amorphous In-Ga-Zn-O (In:Ga:Zn = 1:4:1), O atom (bonded to 1 In and 2 Ga at 1.84 to 2.13 Å), quenched structure 6, no defects; LAK on r2SCAN geometries (remark: such values missed their lab check; a learned potential made the glass); nuclear quadrupole coupling constant C_Q of ¹⁷O 5.24 MHz
In-Ga-O in the amorphous phase (In:Ga at. ratio 2:1), O atom (bonded to 2 In and 1 Ga; 2.32 Å from the defect) at interstitial H (charge +1; as a hydroxyl; nearest metals In at 2.4 Å, In at 2.4 Å, In at 3.0 Å, Ga at 3.1 Å and Ga at 3.1 Å); HSE06 on r2SCAN geometries (remark: such values missed their lab check; a learned potential made the glass); nuclear quadrupole coupling constant C_Q of ¹⁷O 5.37 MHz
In-Zn-O in the amorphous phase (In:Zn at. ratio 5:1), O atom (bonded to 3 In; to 4 In without the defect; 2.61 Å from the defect) at an O vacancy (charge +2; the missing O was bonded to 4 In; nearest metals In at 2.2 Å, In at 2.2 Å, In at 2.4 Å, In at 2.4 Å and In at 3.0 Å); HSE06 on r2SCAN geometries (remark: such values missed their lab check; a learned potential made the glass); nuclear quadrupole coupling constant C_Q of ¹⁷O 2.96 MHz
amorphous In-Ga-Zn-O (In:Ga:Zn = 2:3:1), O atom (bonded to 1 In and 2 Ga; 3.31 Å from the defect) (the lower in coupling of 2 such) at interstitial H (charge -1; as a hydroxyl; nearest metals Ga at 2.4 Å, Ga at 2.5 Å, In at 2.6 Å, Ga at 2.8 Å and In at 3.2 Å); LAK on r2SCAN geometries (remark: such values missed their lab check; a learned potential made the glass; the structure isn't a minimum in HSE06; metals trap two of the electrons, and in HSE06 such forms are almost never as stable as charge +1); nuclear quadrupole coupling constant C_Q of ¹⁷O 4.72 MHz
amorphous Ga₂O₃, O atom (bonded to 2 Ga at 1.79 to 1.84 Å), quenched structure 6, no defects; LAK on r2SCAN geometries (remark: such values missed their lab check; a learned potential made the glass); nuclear quadrupole coupling constant C_Q of ¹⁷O -5.64 MHz
In-Ga-O in the amorphous phase (In:Ga at. ratio 1:2), O atom (bonded to 1 In and 2 Ga at 1.85 to 2.13 Å) (the highest in coupling of 3 such), quenched structure 8, no defects; r2SCAN with semicore states (remark: such values missed their lab check; a learned potential made the glass); nuclear quadrupole coupling constant C_Q of ¹⁷O 6.00 MHz
Ga-Zn-O in the amorphous phase (Ga:Zn at. ratio 2:1), O atom (bonded to 2 Ga and 1 Zn; 2.88 Å from the defect) at interstitial H (charge -1; as a hydroxyl; nearest metals Ga at 2.5 Å, Ga at 2.7 Å, Ga at 3.1 Å, Ga at 3.3 Å and Ga at 3.3 Å); r2SCAN (remark: such values missed their lab check; a learned potential made the glass; metals trap two of the electrons; includes a lasting rearrangement of the glass); nuclear quadrupole coupling constant C_Q of ¹⁷O 4.84 MHz; quadrupolar asymmetry parameter η_Q 0.89
In-Ga-O in the amorphous phase (In:Ga at. ratio 1:5), O atom (bonded to 3 Ga; 2.77 Å from the defect) at an O vacancy (charge 0; the missing O was bonded to 4 Ga; nearest metals Ga at 1.9 Å, Ga at 1.9 Å, Ga at 2.4 Å, Ga at 2.8 Å and Ga at 3.1 Å); LAK on r2SCAN geometries (remark: such values missed their lab check; a learned potential made the glass; includes a lasting rearrangement of the glass); nuclear quadrupole coupling constant C_Q of ¹⁷O 5.37 MHz